Crystal  Case  Theory  Remark  Formation energy at the most stable site (charge 0) [eV]
amorphous InGaZnO4 with an O vacancy  Δμ = 0 relative to ½O2, E_F = CBM, sample 5 with 168 atoms  HSE06 (relaxed in HSE06)  a learned potential made the glass; not checked against measurements  2.71